Calculated properties

Calculations on the model's 4 C atoms bonded to three C and one H in the diamond in a stack of SiO2 on diamond(111) with PBEsol on HSE06 geometries (remark: atoms' shifts narrowly missed their lab check; one small model of the interface) yield a mean initial-state C 1s binding-energy shift (relative to the mean line inside the diamond) of -0.96 eV, a lowest initial-state C 1s binding-energy shift (relative to the mean line inside the diamond) of -0.97 eV and a highest initial-state C 1s binding-energy shift (relative to the mean line inside the diamond) of -0.94 eV.